DFT results

Q: What does DFT (r2SCAN) give for intermetallic BaSrPd (F-43m)?
A: The V/N is 37.3 Å³ per atom.

Task: estimate the DFT (r2SCAN) result for LaCr2C2 (Fddd).
Answer: interband part of Im ε(ω) at a photon energy of 3 eV 12 and interband part of Im ε(ω) at a photon energy of 5 eV 9.8

Q: What does r2SCAN+rVV10 give for calcium lanthanum arsenide (CaLa2As2) (P4/mbm)?
A: The mean energy of the filled arsenic 4p states measured from the Fermi level is -2.62 eV.

Task: estimate the r2SCAN+rVV10 result for Sr3Ca2YTe6 (C2/m).
Answer: avg. Bader vol. (Sr) 20.3 Å^3, avg. Bader vol. (Ca) 14.8 Å^3, avg. Bader vol. (Y) 17.7 Å^3 and avg. Bader vol. (Te) 49.1 Å^3

Task: estimate the r2SCAN+rVV10 result for orthorhombic black P.
Answer: solar energy absorption of an opaque layer 66 %, visible light transmission (VLT) through a 10 nm film 48 %, width of the hyperbolic frequency range 0.00 eV and absorptive part ε2 of the interband dielectric function averaged from 800 to 2500 nm 1.5

Q: What does DFT (r2SCAN) give for intermetallic TiPd8Al2 (Immm)?
A: The titanium 3d density of states at the Fermi energy per eV per titanium atom is 1.06, the palladium 4d density of states at the Fermi energy per eV per palladium atom is 0.21 and the aluminum 3p density of states at the Fermi energy per eV per aluminum atom is 0.36.

Q: What does r2SCAN+rVV10 give for francium potassium copper chloride (Fr2KCu2Cl6) (C2/m)?
A: The N(EF) including spin-orbit coupling is 0.68 per eV per atom.

Q: What does r2SCAN+rVV10 give for C9H7NS (P212121)?
A: The m*h,b is 9.3 mₑ and the hole effective mass along the c axis is 37 mₑ.

Q: What does DFT (r2SCAN) give for RuOF (P42/m)?
A: The hydrostatic pressure coefficient of the energy gap is -8.2 meV/GPa, the calculated ∂Eg/∂(ln V) is 1.44 eV, the calculated logarithmic volume derivative of the minimum direct bandgap is 0.68 eV, the d ln μ/d ln V of the magnetic moment μ is 1.07 and the hydrostatic bulk modulus is 175 GPa.

Task: estimate the DFT (r2SCAN) result for PtPaO5 (C2/c).
Answer: N(EF) including spin-orbit coupling 0.46 per eV per atom

Task: estimate the DFT (r2SCAN) result for K2Pb2O3 (I213).
Answer: avg. Bader charge (K) 0.82 e, avg. Bader charge (Pb) 1.12 e and avg. Bader charge (O) -1.30 e

Task: estimate the DFT (r2SCAN) result for lithium thallium palladium oxide (LiTlPdO4) (Imma).
Answer: Li–O nearest-neighbor distance 1.89 Å, Pd–O nearest-neighbor distance 2.01 Å and Tl–O nearest-neighbor distance 2.25 Å

Task: estimate the DFT (r2SCAN) result for intermetallic HfRhAl (Pnma).
Answer: hafnium 5d occupation number per atom 2.9, mean energy of the filled hafnium 5d states measured from the Fermi level -2.54 eV, rhodium 4d occupation number per atom 8.3, mean energy of the filled rhodium 4d states measured from the Fermi level -3.31 eV, aluminum 3p occupation number per atom 2.3 and mean energy of the filled aluminum 3p states measured from the Fermi level -3.12 eV

Q: What does DFT (r2SCAN) give for intermetallic La2Ir2Ga3 (C2/m)?
A: The interband part of Im ε(ω) at a photon energy of 0.5 eV is 44, the interband part of Im ε(ω) at a photon energy of 0.75 eV is 36, the interband part of Im ε(ω) at a photon energy of 1 eV is 31, the interband part of Im ε(ω) at a photon energy of 1.25 eV is 24, the interband part of Im ε(ω) at a photon energy of 1.5 eV is 19 and the interband part of Im ε(ω) at a photon energy of 2 eV is 16.

Q: What does r2SCAN+rVV10 give for tin bismuth arsenide (Sn3BiAs4) (Cmmm)?
A: The C44 is 26.7 GPa, the C55 is 66.0 GPa and the C66 is 27.2 GPa.

Task: estimate the DFT (r2SCAN) result for intermetallic TaCoIrAl (F-43m).
Answer: d ln μ/d ln V of the magnetic moment μ 0.19 and hydrostatic bulk modulus 234 GPa